RPBE predicts that the (211) surface of Ni2B (I4/mcm) has an E_ads(C) from RPBE of 2.30 eV.